| Compound | Case | Functional | Remark | Initial-state In 1s binding-energy shift (relative to its element's mean in the defect-free film) [eV] | Initial-state In 1s binding-energy shift (relative to the same atom without the defect) [eV] |
|---|---|---|---|---|---|
| amorphous In-Ga oxide (In:Ga = 3:1) | In atom (bonded to 5 O; 2.65 Å from the defect) at an O vacancy holding one H (charge +1; as H on metal; the missing O was bonded to 3 In and 1 Ga; nearest metals In at 2.0 Å, In at 2.1 Å, Ga at 2.1 Å, In at 2.7 Å and Ga at 3.7 Å) | r2SCAN | not checked against measurements; a learned potential made the glass; without the cell's charged background, about 0.2 eV higher per unit of positive charge; with the core hole its sign may differ | 0.52 | 0.28 |
| amorphous In-Ga oxide (In:Ga = 1:2) | In atom (with a share of the trapped electrons; neighbours O at 2.09, 2.12, 2.14 and 2.60 Å; nearest metal Ga at 2.54 Å; 3.17 Å from the defect) at interstitial H (charge -1; as a hydroxyl; nearest metals Ga at 2.5 Å, In at 2.7 Å, Ga at 3.1 Å, In at 3.2 Å and Ga at 3.2 Å) | r2SCAN | not checked against measurements; a learned potential made the glass; the structure isn't a minimum in HSE06; metals trap two of the electrons, and in HSE06 such forms are almost never as stable as charge +1; includes a lasting rearrangement of the glass; without the cell's charged background, about 0.2 eV higher per unit of positive charge; with the core hole its sign may differ | 0.02 | 0.16 |
| amorphous 2:3:1 indium-gallium-zinc oxide | In atom (bonded to 5 O; 2.62 Å from the defect) at interstitial H (charge -1; as a hydroxyl; nearest metals In at 2.6 Å, Ga at 2.8 Å, In at 2.9 Å, Ga at 3.0 Å and In at 3.1 Å) | r2SCAN | not checked against measurements; a learned potential made the glass; metals trap two of the electrons, and in HSE06 such forms are almost never as stable as charge +1; includes a lasting rearrangement of the glass; without the cell's charged background, about 0.2 eV higher per unit of positive charge; with the core hole its sign may differ | 0.47 | 0.24 |
| amorphous In-Ga oxide (In:Ga = 2:1) | In atom (bonded to 5 O; 2.63 Å from the defect) at interstitial H (charge +1; as a hydroxyl; nearest metals Ga at 2.4 Å, In at 2.6 Å, Ga at 2.9 Å, In at 2.9 Å and In at 3.1 Å) | r2SCAN | not checked against measurements; a learned potential made the glass; without the cell's charged background, about 0.2 eV higher per unit of positive charge; with the core hole its sign may differ | 0.38 | 0.34 |
| amorphous In2O3 | In atom (bonded to 5 O; 2.10 Å from the defect) at an O vacancy (charge +2; the missing O was bonded to 3 In; nearest metals In at 2.0 Å, In at 2.1 Å, In at 2.2 Å, In at 3.4 Å and In at 3.6 Å) | r2SCAN | not checked against measurements; a learned potential made the glass; without the cell's charged background, about 0.2 eV higher per unit of positive charge; with the core hole its sign may differ | 0.17 | 0.29 |
| amorphous In-Zn oxide (In:Zn = 2:1) | In atom (bonded to 6 O; to 5 O without the defect; 3.71 Å from the defect) at an O vacancy holding one H (charge -1; as H on metal; the missing O was bonded to 3 In; nearest metals In at 1.7 Å, In at 1.9 Å, In at 2.2 Å, In at 3.3 Å and In at 3.7 Å) | r2SCAN | not checked against measurements; a learned potential made the glass; it may ionize in a larger cell; metals trap two of the electrons, and in HSE06 such forms are almost never as stable as charge +1; without the cell's charged background, about 0.2 eV higher per unit of positive charge; with the core hole its sign may differ | 0.21 | 0.01 |
| amorphous 4:1:1 indium-gallium-zinc oxide | In atom (bonded to 5 O; 3.63 Å from the defect) at an O vacancy holding one H (charge +1; as H on metal; the missing O was bonded to 4 In; nearest metals In at 2.1 Å, In at 2.3 Å, In at 2.5 Å, In at 2.6 Å and Ga at 3.3 Å) | r2SCAN | not checked against measurements; a learned potential made the glass; without the cell's charged background, about 0.2 eV higher per unit of positive charge; with the core hole its sign may differ | -0.23 | 0.20 |
| amorphous 3:1:1 indium-gallium-zinc oxide | In atom (bonded to 5 O and 1 H; to 5 O without the defect; 2.00 Å from the defect) at an O vacancy with one H 3.9 Å away (charge -1; as H on metal; the missing O was bonded to 2 In and 1 Zn; the metals nearest to the vacant site are Ga at 1.1 Å, Zn at 1.8 Å, Zn at 2.0 Å, In at 3.3 Å and Zn at 3.4 Å) | r2SCAN | not checked against measurements; a learned potential made the glass; it may ionize in a larger cell; metals trap two of the electrons, and in HSE06 such forms are almost never as stable as charge +1; without the cell's charged background, about 0.2 eV higher per unit of positive charge; with the core hole its sign may differ | 0.10 | 0.48 |
| amorphous In-Zn oxide (In:Zn = 1:1) | In atom (bonded to 5 O; 3.21 Å from the defect) at interstitial H (charge -1; as H on metal; nearest metals Zn at 1.6 Å, In at 1.9 Å, Zn at 2.2 Å, In at 3.2 Å and In at 3.2 Å) | r2SCAN | not checked against measurements; a learned potential made the glass; usually not the lowest form at this charge; without the cell's charged background, about 0.2 eV higher per unit of positive charge; with the core hole its sign may differ | 0.18 | 0.04 |
| amorphous 10:1:1 indium-gallium-zinc oxide | In atom (bonded to 5 O and 1 H; to 5 O without the defect; 2.12 Å from the defect) at interstitial H (charge -1; as H on metal; nearest metals In at 1.9 Å, In at 2.1 Å, Ga at 2.3 Å, Ga at 2.6 Å and In at 2.8 Å) | r2SCAN | not checked against measurements; a learned potential made the glass; usually not the lowest form at this charge; without the cell's charged background, about 0.2 eV higher per unit of positive charge; with the core hole its sign may differ | 0.21 | 0.18 |
| amorphous ternary oxide containing indium and zinc in a mole ratio of 5 to 1 | In atom (bonded to 5 O; 3.63 Å from the defect) at interstitial H (charge -1; as H on metal; nearest metals In at 1.8 Å, In at 2.3 Å, In at 2.5 Å, In at 3.1 Å and In at 3.1 Å) | r2SCAN | not checked against measurements; a learned potential made the glass; usually not the lowest form at this charge; includes a lasting rearrangement of the glass; without the cell's charged background, about 0.2 eV higher per unit of positive charge; with the core hole its sign may differ | 0.43 | 0.09 |
| amorphous 3:2:1 indium-gallium-zinc oxide | In atom (bonded to 5 O; 3.12 Å from the defect) at interstitial H (charge +1; as a hydroxyl; nearest metals Zn at 2.4 Å, Ga at 2.5 Å, Zn at 2.5 Å, In at 2.9 Å and In at 3.1 Å) | r2SCAN | not checked against measurements; a learned potential made the glass; without the cell's charged background, about 0.2 eV higher per unit of positive charge; with the core hole its sign may differ | -0.12 | -0.06 |